Calculations on the potassium barium niobium nitride KBaNb2N4 (P4mm) with r2SCAN yield a net magnetic moment μ of 0.0 μB/atom.
With PBE, we obtain for LaSnBi intermetallic (Cmcm) a net magnetic moment μ of 0.0 μB/atom.
Calculations on the magnesium indium aluminum carbide Mg3In5Al4C4 (P-3m1) with r2SCAN+rVV10 yield a net magnetic moment μ of 0.0 μB/atom.
Calculations on Th2PON (P3m1) with HSE06 yield a net magnetic moment μ of 0.0 μB/atom.
With r2SCAN+rVV10, we obtain for corundum-type Ta2Mg4O9 (P-3c1) a net magnetic moment μ of 0.0 μB/atom.
Calculations on TcRe2B4C (P-6m2) with r2SCAN yield a net magnetic moment μ of 0.0 μB/atom.
Calculations on AgGa2 intermetallic (Fm-3m) with r2SCAN yield a net magnetic moment μ of 0.0 μB/atom.
Calculations on BaB2C6 (P6/mmm) with r2SCAN yield a net magnetic moment μ of 0.0 μB/atom.
Calculations on the calcium copper oxide CaCuO2 (Amm2) with rev-vdW-DF2 yield a net magnetic moment μ of 0.0 μB/atom.
With r2SCAN+rVV10, we obtain for ThCuSrPS2 (Cmcm) a net magnetic moment μ of 0.0 μB/atom.
Calculations on rucklidgeite (Bi2PbTe4) (R-3m) with rev-vdW-DF2 yield a net magnetic moment μ of 0.0 μB/atom.
With r2SCAN, we obtain for LiRe2 intermetallic (P63/mmc) a net magnetic moment μ of 0.0 μB/atom.
Calculations on the zirconium iodide ZrI (P4/nmm) with r2SCAN+rVV10 yield a net magnetic moment μ of 0.0 μB/atom.
Calculations on CuDy3GeSe7 (P63) with r2SCAN (remark: 4f moments left out) yield a net magnetic moment μ of 0.0 μB/atom.
With r2SCAN+rVV10, we obtain for Al2SnO7B2 (R-3) a net magnetic moment μ of 0.0 μB/atom.
With r2SCAN, we obtain for the calcium beryllium silicide CaBeSi (P63/mmc) a net magnetic moment μ of 0.0 μB/atom.
Calculations on FeBa2IO6 (Cm) with r2SCAN yield a net magnetic moment μ of 0.0 μB/atom.
With r2SCAN, we obtain for B27 CuY a net magnetic moment μ of 0.0 μB/atom.
With r2SCAN, we obtain for Y2CuSi3 (Imm2) a net magnetic moment μ of 0.0 μB/atom.
Calculations on the radium calcium hydride RaCaH3 (Pm-3m) with r2SCAN yield a net magnetic moment μ of 0.0 μB/atom.
Calculations on InZnGeN3 (P21) with r2SCAN yield a net magnetic moment μ of 0.0 μB/atom.
Calculations on the yttrium thorium cobalt carbide Y3Th2CoC2 (Pmmm) with r2SCAN yield a net magnetic moment μ of 0.1 μB/atom.
Calculations on LaYBr6 (R3) with r2SCAN+rVV10 yield a net magnetic moment μ of 0.0 μB/atom.
Calculations on LiAl2SbO6 (R3) with HSE06 yield a net magnetic moment μ of 0.0 μB/atom.
Calculations on the thallium gold iodide TlAuI2 (R-3m) with r2SCAN+rVV10 yield a net magnetic moment μ of 0.0 μB/atom.
Calculations on CaK2H2F2 (I4/mmm) with r2SCAN+rVV10 yield a net magnetic moment μ of 0.0 μB/atom.
Calculations on CsRb(OCN)2 (Pma2) with r2SCAN yield a net magnetic moment μ of 0.0 μB/atom.
With r2SCAN+rVV10, we obtain for the lithium copper boride Li2CuB (P-3m1) a net magnetic moment μ of 0.0 μB/atom.
With r2SCAN+rVV10, we obtain for BeP2O6 (I-42m) a net magnetic moment μ of 0.0 μB/atom.
With r2SCAN, we obtain for orthorhombic ZnCu2SiSe4 a net magnetic moment μ of 0.0 μB/atom.
With r2SCAN, we obtain for the tantalum vanadium iron antimonide TaVFe2Sb2 (P-4m2) a net magnetic moment μ of 0.0 μB/atom.
With r2SCAN+D4, we obtain for PtAuSbTe3 (P3m1) a net magnetic moment μ of 0.0 μB/atom.